With DD-PBE0 on HSE06 geometries, we obtain for the Cl_{O}–La_{Zr} pair in baddeleyite (ZrO2) (charge -1, spin 1/2, on the O site with 3 Zr at a mean 2.09 Å, about C1 symmetry, nucleus: Zr with 7 O at 2.06 to 2.30 Å, 3.09 Å from the atom with the most spin) (remark: hardly checked against measurements for such a metal; the orbital term is left out, and may be large; the isotropic part lacks core polarization) an axial ⁹¹Zr hyperfine coupling b (A∥ = a + 2b) of -7.11 MHz.